ZrGeSi [Fdd2, orthorhombic], (010) surface, 11.4 Å film by PET-OMat-S (machine-learned potential) -> surface formation energy 1.42 J/m^2
MgO, (110) surface, 8.9 Å film by DFT-LDA -> surface formation energy 2.71 J/m^2; vs lab value: MgO (Fm-3m): mean surface energy = 1.04 J/m² (powder, heat of solution)